DFT results

Crystal, Space group, Functional, Result
AgBr6MnTl2, "R-3, rhombohedral", HSE06, theoretical E_g (one spin channel) 4.18 eV
TiNiPdGa, F-43m, r2SCAN, theoretical band-gap energy 0.00 eV
Nb5Pd4Si4, "I4/m, tetragonal", r2SCAN, CIELAB lightness L* 77; CIELAB a* 1; yellowness (b*) 2; C* 3
CuVZr, "Amm2, orthorhombic", r2SCAN, μ_0M 0.079 T; spin polarization P at the Fermi energy -1 %